Computed values

- hexagonal ZrIrSn in P-62m, #189: DFT-r2SCAN Zr-site Vzz -3.72 ×10²¹ V/m², η of the EFG at Zr 0.76, Zr quadrupolar coupling constant CQ (absolute value) 15.8 MHz, highest NQR transition frequency for Zr 4.35 MHz, Sn-site Vzz -3.66 ×10²¹ V/m², η of the EFG at Sn 0.03
- orthorhombic Sr2Mg5Ag4 in Immm, #71: DFT-r2SCAN Sr-site Vzz 4.54 ×10²¹ V/m², η of the EFG at Sr 0.27, Sr quadrupolar coupling constant CQ (absolute value) 33.5 MHz, highest NQR transition frequency for Sr 5.54 MHz, Ag-site Vzz -2.48 ×10²¹ V/m², η of the EFG at Ag 0.23
- tetragonal CaCe2Se2F4 in I4/mmm, #139: DFT-r2SCAN Ca-site Vzz 0.63 ×10²¹ V/m², η of the EFG at Ca 0.11, Ca quadrupolar coupling constant CQ (absolute value) 0.626 MHz, highest NQR transition frequency for Ca 0.134 MHz, Se-site Vzz -3.56 ×10²¹ V/m², η of the EFG at Se 0.08
- monoclinic CaY5Te6 in C2/m, #12: r2SCAN+rVV10 Ca-site Vzz -0.17 ×10²¹ V/m², η of the EFG at Ca 0.01, Ca quadrupolar coupling constant CQ (absolute value) 0.171 MHz, highest NQR transition frequency for Ca 0.037 MHz
- Ba2In4GaGe3 in P-4m2: DFT-r2SCAN Ba-site Vzz -0.75 ×10²¹ V/m², η of the EFG at Ba 0.94, Ba quadrupolar coupling constant CQ (absolute value) 4.25 MHz, highest NQR transition frequency for Ba 2.42 MHz, Ga-site Vzz -6.43 ×10²¹ V/m², η of the EFG at Ga 0.00
- CaAg4Al6 in P-6m2: DFT-r2SCAN Ca-site Vzz -1.22 ×10²¹ V/m², η of the EFG at Ca 0.00, Ca quadrupolar coupling constant CQ (absolute value) 1.21 MHz, highest NQR transition frequency for Ca 0.258 MHz
- rhombohedral CaMgAu4Sn2 in R-3m, #166: DFT-r2SCAN Ca-site Vzz 0.78 ×10²¹ V/m², η of the EFG at Ca 0.00, Ca quadrupolar coupling constant CQ (absolute value) 0.769 MHz, highest NQR transition frequency for Ca 0.165 MHz, Mg-site Vzz 0.68 ×10²¹ V/m², η of the EFG at Mg 0.00
- monoclinic C16H15FN2Pd in C2/c, #15: r2SCAN+rVV10 N-site Vzz -4.96 ×10²¹ V/m², η of the EFG at N 0.17, N quadrupolar coupling constant CQ (absolute value) 2.45 MHz, highest NQR transition frequency for N 1.94 MHz, F-site Vzz 9.05 ×10²¹ V/m², η of the EFG at F 0.18
- tetragonal LaIrPO in P4/nmm, #129: DFT-r2SCAN La-site Vzz 2.25 ×10²¹ V/m², η of the EFG at La 0.00, La quadrupolar coupling constant CQ (absolute value) 11.2 MHz, highest NQR transition frequency for La 2.40 MHz, P-site Vzz -3.95 ×10²¹ V/m², η of the EFG at P 0.00
- monoclinic FePd8Ga2 in C2/m, #12: DFT-r2SCAN Fe-site Vzz -4.96 ×10²¹ V/m², η of the EFG at Fe 0.49, Ga-site Vzz -3.47 ×10²¹ V/m², η of the EFG at Ga 0.98, Ga quadrupolar coupling constant CQ (absolute value) 14.3 MHz, highest NQR transition frequency for Ga 8.24 MHz
- monoclinic Tl2Zn3Cl8 in C2/m, #12: r2SCAN+rVV10 Tl-site Vzz -5.70 ×10²¹ V/m², η of the EFG at Tl 0.45
- orthorhombic Hf3NiRu2GaAl2 in Amm2, #38: DFT-r2SCAN Ni-site Vzz 3.93 ×10²¹ V/m², η of the EFG at Ni 0.29, Ni quadrupolar coupling constant CQ (absolute value) 15.4 MHz, highest NQR transition frequency for Ni 7.81 MHz, Ru-site Vzz 7.71 ×10²¹ V/m², η of the EFG at Ru 0.21